amorphous InGaZnO4, S on O's site, mean over sites, Fermi level at the valence band's top, against orthorhombic S8 and O2 molecules | r2SCAN (remark: the same calculation in HSE06 failed its lab check; a learned potential made the glass) | ΔE_f (charge state +2) 1.22 eV | ΔE_f (charge state +1) 2.38 eV | ΔE_f (charge state 0) 2.47 eV